First-principles data

crystal & symmetry & functional & remark & result \\
\hline
CeZr3C2N2 & R-3m & r²SCAN & the magnetic order is undecided & maximum on-site magnetic moment 0.44 Bohr magnetons; volume magnetization μ$_{0M}$ 0.00 T; magnitude of the spin polarisation of the Fermi-level density of states 0.00 %; energy by which FM order is favored over the best competing order -3 meV per magnetic atom \\
Sr3NiCu2 & P-3m1 & r²SCAN & the magnetic order is undecided & maximum on-site magnetic moment 0.33 Bohr magnetons; volume magnetization μ$_{0M}$ 0.01 T; magnitude of the spin polarisation of the Fermi-level density of states 10 %; energy by which FM order is favored over the best competing order 1 meV per magnetic atom \\
Y$_3$O & R$\bar{3}$c & r²SCAN & - & maximum on-site magnetic moment 0.15 Bohr magnetons; volume magnetization μ$_{0M}$ 0.00 T; magnitude of the spin polarisation of the Fermi-level density of states 0.00 % \\
Mn3C2 & R-3c & r²SCAN & - & maximum on-site magnetic moment 2.22 Bohr magnetons; volume magnetization μ$_{0M}$ 1.65 T; magnitude of the spin polarisation of the Fermi-level density of states 28 %; energy by which FM order is favored over the best competing order 78 meV per magnetic atom \\